Within HSE06, C14H15NO [Pc] is found to have a calculated Eg^dir of 4.39 eV and a calculated fundamental gap including spin–orbit effects of 4.39 eV.
Within r2SCAN+rVV10, BiDyBr6 [C2] is found to have a nearest-neighbour Dy–Br distance of 2.79 angstrom and a nearest-neighbour Bi–Br distance of 2.86 angstrom.
Ta2ScO6 [P321] was studied in HSE06, where its maximum absolute local magnetic moment on Ta (atomic-sphere integration) equals 0.28 μ_B.
YCe2Tl3S6 [C2/m] was studied in r2SCAN+rVV10, where its E(VB) − E(VB−1) in the spin channel of the valence-band maximum equals 0.00 eV and its energy spacing ΔE between the α- and β-spin valence-band tops equals 1.02 eV.
PdTi3C [Cmcm] was studied in r2SCAN, where its Vzz at the Pd nucleus equals 5.56 ×10²¹ V/m², its η of the EFG at Pd equals 0.41, its absolute value of the nuclear quadrupole coupling constant of palladium equals 88.7 MHz, its frequency of the uppermost Pd NQR line equals 25.8 MHz, its Vzz at the C nucleus equals 0.36 ×10²¹ V/m² and its η of the EFG at C equals 0.07.
Within r2SCAN+rVV10, C12H8N2O4S2 [C2/c] is found to have a nearest-neighbour C–H distance of 1.08 angstrom, a nearest-neighbour O–N distance of 1.23 angstrom, a shortest C–C distance of 1.38 angstrom and a nearest-neighbour C–S distance of 1.77 angstrom.
Sc6TeSe3S2 [C2/m] was studied in HSE06, where its calculated energy gap equals 0.00 eV.
Within r2SCAN, Ti5Si2Te [I4/mcm] is found to have a per-atom electron population of the occupied Ti(3d) states of 3.1, a Ti 3d-band center vs. EF (occupied states) of -1.42 eV, a per-atom electron population of the occupied Si(3p) states of 3.1, a Si 3p-band center vs. EF (occupied states) of -3.18 eV, a per-atom electron population of the occupied Te(5s) states of 1.6 and a Te 5s-band center vs. EF (occupied states) of -13.14 eV.